{"compound": "amorphous In-Zn oxide (In:Zn = 1:1)", "system": "O atom (bonded to 2 In and 2 Zn; 3.31 Å from the defect) at an O vacancy (charge +2; the missing O was bonded to 4 In; nearest metals In at 2.6 Å, In at 2.7 Å, In at 2.7 Å, In at 2.8 Å and Zn at 3.4 Å)", "method": "r2SCAN", "remark": "not checked against measurements; a learned potential made the glass; includes a lasting rearrangement of the glass; without the cell's charged background, about 0.2 eV higher per unit of positive charge; with the core hole its sign may differ", "O 1s binding energy shift without final-state effects, relative to the O average in the defect-free film [eV]": -0.20, "O 1s binding energy shift without final-state effects, relative to the same atom in the absence of the defect [eV]": 0.02}